Computed values

formula & symmetry & method & remark & formation energy [eV per atom] \\
\hline
kermesite (antimony oxysulfide) & - & r2SCAN+D3(BJ) & - & -0.8 \\
MgYPt2 & Fm-3m & r2SCAN meta-GGA & - & -1.1 \\
Pd$_{3}$Ti$_{3}$GeSi$_{2}$ & Imm2 & DFT (PBEsol) & - & -0.7 \\
Zn$_{4}$CdSeTe$_{4}$ & Imm2 & rev-vdW-DF2 & doubtful: it includes the strain energy of another functional's geometry & -0.5 \\
Zn$_{3}$HgSeTe$_{3}$ & R3m & r2SCAN meta-GGA & - & -0.5 \\
CsLaSnF6 & P321 & DFT (PBEsol) & - & -3.2 \\
Hg2Sn4TeSSe4 & #65 & r2SCAN meta-GGA & - & -0.3 \\
K2NiF4-type SRO214 & - & vdW-DF-cx & doubtful: it includes the strain energy of another functional's geometry & -2.4 \\
Nb$_{10}$Ti & C2/m & MACE-MPA-0 (machine-learned potential) & - & 0.0 \\
BeZnSn2As4 & I-4 & vdW-DF3-opt2 & doubtful: it includes the strain energy of another functional's geometry & -0.2 \\
Ni$_{8}$Rh$_{4}$WNb$_{3}$ & I4/mmm & MACE-MPA-0 (machine-learned potential) & - & -0.3 \\
TiSiO4 & P63mc & DFT (PBEsol) & - & -3.0 \\